Calculated properties

With vdW-DF3-opt2, we obtain for a (110) film of La8PtAu2 (about 10 Å thick (on the ordered crystal's own axes)) a N(E) within ~0.2 eV of EF of 1.327 states/eV per atom.